Calculations on a recoiling N atom in AlN (space group P63mc) (wurtzite structure, bonded to 4 Al, 192-atom cell at 0 K, kicked about 3° off [000-1], 3° from pointing at a bonded neighbour, on a line that passes 0.1 Å from the Al atom 1.9 Å ahead, one trajectory after a recoil of 117 eV) with r²SCAN molecular dynamics yield an E_pot(t = 25.8 fs) − E_pot(perfect crystal) of 39.48 eV, an E_pot(t = 38.68 fs) − E_pot(perfect crystal) of 67.97 eV, an E_pot(t = 58.77 fs) − E_pot(perfect crystal) of 79.09 eV, an E_pot(t = 88.09 fs) − E_pot(perfect crystal) of 68.45 eV, an E_pot(t = 130.71 fs) − E_pot(perfect crystal) of 52.06 eV and an E_pot(t = 196.79 fs) − E_pot(perfect crystal) of 46.23 eV.
With B2GP-PLYP-D3(BJ)//ωB97X-D3(BJ), we obtain for the dissociative (e,2e) reaction of gas-phase BHFCl leading to neutral BHF and the Cl⁺ ion (remark: not checked against measurements) a thermochemical threshold at 0 K of 18.11 eV.
With HSE06 ΔSCF on r²SCAN+rVV10 geometries, we obtain for a C atom (in C8H23HfN4; bonded to 3 H and C; one of 2 alike) of the adsorbed product of the step O-Hf(NEtMe)3* + Me2NNH2 → O-Hf(NEtMe)2(NHNMe2)* + HNEtMe (earlier: Hf(NEtMe)4 binds at O-H and loses NEtMe as HNEtMe) on α-cristobalite SiO₂(101) surface with 4.9 single silanol groups per nm² (coverage 0.61 per nm²) (remark: its lab check passed, but had no case like this; the product may have lower forms) a binding energy Eb of the carbon 1s level with respect to the vacuum level of the surface without adsorbates (calibrated to one measured line) of 289.68 eV.
Calculations on a Ga atom (neighbours O at 1.81, 1.85, 1.88 and 1.89 Å; nearest metal Ga at 3.00 Å; 2.45 Å from the defect) at an O vacancy (charge +2; the missing O was bonded to 2 Ga; nearest metals Ga at 2.4 Å, Ga at 2.7 Å, Ga at 3.0 Å, Ga at 3.3 Å and Ga at 3.5 Å) in Ga₂O₃ in the amorphous phase with r2SCAN meta-GGA (remark: not checked against measurements; a learned potential made the glass; without the cell's charged background, about 0.2 eV higher per unit of positive charge; with the core hole its sign may differ) yield a Ga 1s binding energy shift in the initial-state approximation, relative to the Ga mean in the pristine film of 0.77 eV and a Ga 1s binding energy shift in the initial-state approximation, relative to the same atom without the defect of 0.77 eV.
With PBE0-D3(BJ)//ωB97X-D3(BJ), we obtain for the gas-phase dissociative electron attachment e⁻ + P(OMe) → P + OCH3⁻ (remark: not checked against measurements) a thermochemical threshold at 0 K of 1.84 eV.
Calculations on MoO2Cl2 adsorbed on a full inhibitor layer of butyltrihydroxysilane (bound by Si(nBu)(OH)3 + OH* → SiC4H11O3* + H2O; 3.6 per nm²) on amorphous Al₂O₃ surface with an OH density of 7.2 nm⁻² (1.11 nm² cell) with transition-state theory on HSE06-D3(BJ)//r²SCAN+rVV10 (remark: not checked against measurements; one patch of a glass that a learned potential made; the slab has a lower form; with estimated vibrations) yield an Arrhenius activation energy for molecular desorption (400 °C) of 0.75 eV, a log10 of the molecular desorption rate constant in s⁻¹ at 250 °C of 10.0, a log10 of the molecular desorption rate constant in s⁻¹ at 400 °C of 11.6 and a log10 of the molecular desorption rate constant in s⁻¹ at 550 °C of 12.6.
Calculations on Mo₃NiB₃ (space group Cmcm, No. 63) (r2SCAN structure, axes a < b < c) with r²SCAN + SOC yield a specific Sharvin conductance, (001) plane of 0.465 ×10¹⁵ S/m², a specific Sharvin conductance, (100) plane of 0.481 ×10¹⁵ S/m², a specific Sharvin conductance, (010) plane of 0.515 ×10¹⁵ S/m², a specific Sharvin conductance, (110) plane of 0.495 ×10¹⁵ S/m², a specific Sharvin conductance, (101) plane of 0.482 ×10¹⁵ S/m² and a specific Sharvin conductance, (011) plane of 0.521 ×10¹⁵ S/m².
Calculations on an unsupported 6-cation-layer (010) slab cleaved from ferroelectric o-Hf₀.₅Zr₀.₅O₂ (Pca21) (polar axis c, Hf and Zr in alternate planes, with 2 HCl taken up on each face per 27 Å² cell) with r²SCAN+rVV10 (remark: not checked against measurements) yield a γ_surf (mean of both faces, relative to the crystal and free HCl at 0 K) of -0.28 J m⁻², an excess energy over the bulk monoclinic (P21/c) polymorph and free HCl molecules at 0 K of -39.6 meV per cation, a parent bulk phase energy with the monoclinic (P21/c) bulk set to zero of 38.7 meV per cation and an integral adsorption energy per HCl, starting from the uncovered film (negative for exothermic uptake) of -2.060 eV.
With r²SCAN+rVV10, we obtain for the tetragonal (P42/nmc) phase of HfO₂ doped with Sc on 6.25% of cation sites, with 1.56% of the O sites vacant for charge compensation (clamped to the polar phase's (111) plane at 0% biaxial strain, in its own lowest orientation, one quasi-random Hf30Sc2O63 cell) (remark: the tetragonal cell is distorted, and is tetragonal only on average) an effective coordination number of Sc of 5.9, an average length of bonds to Sc of 2.130 Å, an effective coordination number of Hf of 6.6, an average length of bonds to Hf of 2.134 Å, an effective coordination number of O of 3.4 and an average length of bonds to O of 2.136 Å.
Calculations on the reaction cyclo[C(CH2CH3)(SiH3)CHCHCHCH]* → cyclo[C(CH2CH3)(SiH2)CHCHCHCH]* + H* on Si-terminated IrSi(011) (axes b < a < c) with harmonic transition-state theory on rev-vdW-DF2 (remark: this method missed its lab check on barriers; a much lower path may exist; it probably has a faster way to split; only an estimate, as no saddle converged) yield a base-10 logarithm of the forward reaction rate constant in s⁻¹ at 200 °C of -1.6, a base-10 logarithm of the forward reaction rate constant in s⁻¹ at 300 °C of 1.0, a base-10 logarithm of the forward reaction rate constant in s⁻¹ at 400 °C of 2.7, a log10 kb (s⁻¹ per site, unit coverages) at 300 °C of -11.5 and a log10 of the reaction probability per gas-surface collision at 300 °C of -3.1.
Calculations on substitutional N complexed with a Ge vacancy in alpha-Ge (at the measured lattice, charge -3, atom: Ge with 1 N at 1.95 Å and 3 Ge at 2.47 to 2.53 Å, 2.0 Å from the defect) with PBEsol ΔSCF on r²SCAN geometries (remark: such values missed their lab check; one k-point can split like atoms by about 0.3 eV; less sure, as charge may have moved towards the hole) yield a binding-energy shift of the Ge 2p photoemission peak from its position in the defect-free material of -0.05 eV.
Calculations on the Mn–Fe pair (neutral atoms, isolated) (lowest electronic state found, the interaction energy over the bare nuclei's repulsion) with scalar-relativistic r²SCAN (remark: not checked against measurements) yield a ratio of the interatomic potential to the unscreened nuclear Coulomb repulsion at 1.8 Å of 7.17e-05, a ratio of the interatomic potential to the unscreened nuclear Coulomb repulsion at 2 Å of -0.000122 and a ratio of the interatomic potential to the unscreened nuclear Coulomb repulsion at 2.2 Å of -0.000304.
Calculations on the aqueous cleavage of the Si-N bond of SiF3-N(SiH3)2 (a cluster model of silicon nitride) by water (helped by H3PO4) (3 further explicit waters, etchant at 1 mol/L, associative path) with PBE0-D3(BJ)/SMD//B3LYP-D4 (remark: this method missed its lab check; a lower path may exist; ωB97M-V's Si-N barriers are far below those from measured etch rates) yield a largest free energy barrier at 25 °C measured from the reactants or any preceding minimum of 40.4 kJ mol⁻¹ and a log10 of the Eyring rate constant per bond (s⁻¹) at 25 °C and 1 M etchant of 5.7.
Calculations on a Zn atom (bonded to 4 O; 3.90 Å from the defect) at an O vacancy holding one H (charge -1; as H on metal; the missing O was bonded to 4 Zn; nearest metals Zn at 1.7 Å, Zn at 2.1 Å, Zn at 2.2 Å, Zn at 2.7 Å and Ga at 3.1 Å) in amorphous gallium zinc oxide with an atomic Ga:Zn ratio of 1:5 with r2SCAN meta-GGA (remark: not checked against measurements; a learned potential made the glass; it may ionize in a larger cell; metals trap two of the electrons, and in HSE06 such forms are almost never as stable as charge +1; without the cell's charged background, about 0.2 eV higher per unit of positive charge; with the core hole its sign may differ) yield a Zn 1s binding energy shift in the initial-state approximation, relative to the Zn mean in the pristine film of -0.17 eV and a Zn 1s binding energy shift in the initial-state approximation, relative to the same atom without the defect of 0.06 eV.
With harmonic transition-state theory on RPBE//rev-vdW-DF2, we obtain for the reaction Ir(MeCp)(chd)* → Ir(cyclo[CH2CHCHCHCHCH])(MeCp)* + H* on Ir(111) precovered with 5.0 O per nm² (1.61 nm² cell, chd: 1,3-cyclohexadiene) (remark: may be too fast, as any rise to the separated fragments isn't counted; the reactant is unbound in this method, so this means little) a base-10 logarithm of the forward reaction rate constant in s⁻¹ at 200 °C of 13.0, a base-10 logarithm of the forward reaction rate constant in s⁻¹ at 300 °C of 13.1 and a base-10 logarithm of the forward reaction rate constant in s⁻¹ at 400 °C of 13.1.
With r2SCAN meta-GGA, we obtain for a vanadium atom occupying a Ga lattice site in zinc-blende GaP (neutral, 2 unpaired electrons) a V-P bond length (4 nearest P atoms) of 2.37 Å and a force constant k of the V–P stretch (4 nearest P atoms) of 7.7 eV/Å².
With harmonic transition-state theory on rev-vdW-DF2, we obtain for the surface reaction Al(CH₃)(ads) + H(ads) → Al(ads) + CH₄(ads) on Ru(101̄1) (remark: this method missed its lab check on barriers; a lower path, on which other bonds change too, may exist) a log10(kf/s⁻¹) at 200 °C, per site at unit coverages of -5.2, a log10(kf/s⁻¹) at 300 °C, per site at unit coverages of -2.0, a log10(kf/s⁻¹) at 400 °C, per site at unit coverages of 0.2 and a log10 kb (s⁻¹ per site, unit coverages) at 300 °C of 2.1.
Calculations on the formation of Ta(CH₃)₃Cl and SiH₃Cl from Ta(CH₃)₃Cl₂ and SiH₃ via gas-phase abstraction with ωB97X-D3(BJ) yield a length of the reacting Ta–Cl bond in the first reactant of 2.33 Å, a MBO(Ta–Cl) for the reacting bond in the first reactant of 1.11 and a Ta partial charge in the first reactant (Hirshfeld scheme) of 0.68 e.
With rev-vdW-DF2 on r²SCAN+rVV10 geometries, we obtain for one H2O molecule in fluorinated silicate glass (SiOF) containing 7 at.% F (Si₃₆F₈O₆₈ cell) (at one cell's bottleneck, in a ring of 7 Si and 7 O atoms, centred 2.08 Å from the nearest atom of the undisturbed glass, closest contact H to O 2.17 Å) (remark: not checked against measurements; the glass is a bond-switching model; one of the path's saddles is unconfirmed, so the barrier may be too low) a permeation barrier (highest point on the lowest-barrier path through the glass, relative to the free gas) of 0.09 eV and a migration barrier from the lowest-energy site to the highest saddle point on the most favorable path through the glass of 0.63 eV.
Calculations on a C atom (bonded to 3 H and N; one of 2 alike) of intact adsorbed SiMe3(NMe2) on OH-terminated amorphous HfO₂ (6.7 OH nm⁻²) (coverage 0.84 per nm²) with PBEsol ΔSCF on r²SCAN+rVV10 geometries (remark: its lab check passed, but had no case like this; one small patch, and a learned potential made the glass) yield a binding energy Eb of the carbon 1s level with respect to the vacuum level of the surface without adsorbates (calibrated to one measured line) of 289.96 eV.
Calculations on an O atom (bonded to 1 In, 1 Ga and 1 Zn; 3.89 Å from the defect) at interstitial H (charge -1; as a hydroxyl; nearest metals In at 2.4 Å, In at 2.5 Å, Zn at 2.6 Å, Zn at 2.8 Å and Ga at 3.1 Å) in low-density a-InGaZnO₄ model with ρ = 5.24 g·cm⁻³ with LAK on r²SCAN geometries (remark: such values missed their lab check; a learned potential made the glass; metals trap two of the electrons, and in HSE06 such forms are almost never as stable as charge +1; includes a lasting rearrangement of the glass) yield a ¹⁷O quadrupole coupling C_Q (eQV_zz/h) of 4.24 MHz.
Calculations on the removal of one surface atom as SiH(g) on Si0.5Ge0.5(100)-(2×1), with one H on each dimer atom (1.23 nm² cell) with r²SCAN+rVV10 (remark: not checked against measurements; an upper bound; one random arrangement of the alloy) yield a lowest removal energy found among the sites, with any ligands supplied by the surface of 6.34 eV.
Calculations on a Ti atom (bonded to 1 H at 1.98 Å and 5 N at 2.02 to 2.17 Å; bonded to the added H; in the electrode's outer plane) at H on O's site (1.8 Å into the amorphous Al2O3 from the electrode's outer plane) in a stack of TiN(001)/a-Al₂O₃/TiN(001) stack with 5.2 extra O atoms per nm² with r²SCAN ΔSCF (remark: atoms' shifts narrowly missed their lab check; one small model of the interface; the stack has a lower, rebuilt form) yield a XPS binding-energy shift of Ti 2p from the same atom's defect-free value of -0.48 eV.
Calculations on the He–Zn pair (neutral atoms, isolated) (lowest electronic state found, head-on collision, by centre-of-mass energy) with scalar-relativistic ωB97M-V (remark: not checked against measurements) yield a minimum interatomic separation R_min in a collision at 1000 eV of 0.2253 Å and a minimum interatomic separation R_min in a collision at 3000 eV of 0.126 Å.
With HSE06 on r²SCAN+rVV10 geometries, we obtain for a slab model of the tetragonal ZrO₂ (101) surface (P42/nmc, free-standing, 3 cation layers) (indexed on a 3.6 × 3.6 × 5.2 Å cell, with 4 H2O taken up on each face per 45 Å² cell) (remark: not checked against measurements) an excess energy over the bulk monoclinic (P21/c) polymorph and free H₂O molecules at 0 K of 5.7 meV per cation and a parent bulk phase energy with the monoclinic (P21/c) bulk set to zero of 95.3 meV per cation.
With DFT (PBEsol), we obtain for scandium-doped wurtzite GaN (33.3% of cation sites) with dopants filling consecutive basal planes in turn (stress-free, Ga32Sc16N48 cell) (remark: not checked against measurements) a κ⊥ (static, perpendicular to c, fixed strain) of 11.54 and a clamped static relative permittivity along the c axis of 12.62.
Calculations on the reaction O-H* + Ru(EtCp)2 → O-Ru(EtCp)* + EtCpH (Ru(EtCp)2 = bis(ethylcyclopentadienyl)ruthenium) at a full inhibitor layer of (dimethylamino)trimethylsilane (bound by SiMe3(NMe2) + H* → SiC3H9* + C2H7N; 2.5 per nm²) on amorphous RuO₂ film on Ru(0001) bearing 3.8 OH/nm² (model of the native oxide on Ru) (1.57 nm² cell) with optB88-vdW//r²SCAN+rVV10 (remark: not checked against measurements; a surface atom is drawn up, over an unknown barrier; its electronic state is in doubt; one patch of a glass that a learned potential made) yield a reaction energy with the products still adsorbed, referenced to the separated reactants of 1.48 eV and a reaction energy between isolated reactants and isolated products of 1.65 eV.
With LAK on r²SCAN geometries, we obtain for an O atom (bonded to 2 In and 1 Zn at 1.90 to 2.10 Å) in amorphous In-Ga-Zn oxide (In:Ga:Zn = 4:2:3) (defect-free, quenched sample 6) (remark: such values missed their lab check; a learned potential made the glass) a ¹⁷O quadrupole coupling C_Q (eQV_zz/h) of 5.62 MHz.
With CCSD(T)//ωB97X-D3(BJ), we obtain for the gas-phase dissociation SnH(NMe2) → SnH + NMe2 (remark: not checked against measurements) a bond dissociation energy (BDE) at 0 K of 2.79 eV.
Calculations on a Ge atom occupying a Co lattice site in CoSi₂ (space group Fm3̄m, No. 225) with optB86b-vdW on r²SCAN geometries (remark: not checked against measurements) yield a solution energy of Ge relative to bulk Ge and bulk Co of 2.42 eV.
With r2SCAN meta-GGA, we obtain for YNiAl₃ (space group Pnma, No. 62) (r2SCAN structure, axes b < a < c) a specific Sharvin conductance, (001) plane of 0.231 ×10¹⁵ S/m², a specific Sharvin conductance, (100) plane of 0.281 ×10¹⁵ S/m², a specific Sharvin conductance, (010) plane of 0.595 ×10¹⁵ S/m², a specific Sharvin conductance, (110) plane of 0.547 ×10¹⁵ S/m², a specific Sharvin conductance, (101) plane of 0.275 ×10¹⁵ S/m² and a specific Sharvin conductance, (011) plane of 0.564 ×10¹⁵ S/m².
Calculations on BHCl on Mo(110) with optB88-vdW//rev-vdW-DF2 (remark: the same calculation in rev-vdW-DF2 missed its lab check) yield a formation energy w.r.t. BH₃(g) + HCl(g) + H₂(g) of -2.87 eV.